When a (100) slab of Sr$_3$MoO$_6$ (space group P2$_1$/c) (on: anion) is calculated with r2SCAN meta-GGA, the anion-site hydrogen adsorption energy ΔE$_{ads}$ is -0.94 eV.

When PbBi$_5$O$_7$(NO$_3$)$_4$F (space group P1) (treated as non-magnetic) is calculated with optB86b-vdW, the ΔE$_f$ is -0.95 eV per atom.

We ran r2SCAN+rVV10 on HgSn6As18 (space group R-3m) and found that its ΔE$_f$ is -0.01 eV per atom.

We ran DFT (PBEsol) on Hf$_5$Ta$_2$C$_6$O$_2$ (space group P-3m1) and found that its ΔE$_f$ is -1.37 eV per atom.

When the (10-10) surface of Sr7Ta2O12 (space group R32) is calculated with RPBE, the RPBE adsorption energy of C is 4.17 eV.

We ran rev-vdW-DF2 on HgC$_{12}$F$_{23}$ (space group P-1) and found that its average volume per atom is 13.6 Å^3/atom.

We ran r2SCAN meta-GGA on Li$_7$Sr$_4$CuSi$_4$O$_{16}$ (space group P-4) and found that its density ρ is 3.85 g/cm3, its E$_{hull}$ (compound itself excluded from the hull) is 29 meV per atom and its E$_{coh}$ per atom is 5.48 eV per atom.

When BiCoO3 (space group R3c) is calculated with r2SCAN meta-GGA (remark: with spin-orbit coupling), the E$_{hull}$ (compound itself excluded from the hull) is 107 meV per atom.